Computed values

compound, case, method, remark, "Ga 1s binding energy shift in the initial-state approximation, relative to the Ga mean in the pristine film [eV]", change in the atom's initial-state Ga 1s binding energy on introducing the defect [eV]
low-density amorphous InGaZnO₄ (5.53 g/cm³), "Ga atom (bonded to 4 O; 3.61 Å from the defect) at an O vacancy holding one H (charge -1; as H on metal; the missing O was bonded to 1 In, 2 Ga and 1 Zn; nearest metals Ga at 1.8 Å, In at 2.5 Å, Ga at 2.5 Å, Zn at 2.7 Å and Zn at 2.9 Å)", r2SCAN, "not checked against measurements; a learned potential made the glass; it may ionize in a larger cell; metals trap two of the electrons, and in HSE06 such forms are almost never as stable as charge +1; includes a lasting rearrangement of the glass; without the cell's charged background, about 0.2 eV higher per unit of positive charge; with the core hole its sign may differ", -0.51, -0.30